vdW-DF2 gives EtSH adsorbed on bare Ru(10-10) (coverage 1.09 per nm², intact) (remark: at best metastable, as a reacted form is lower in r2SCAN+rVV10) a closest bonding distance of adsorbate S to surface Ru of 2.42 Å.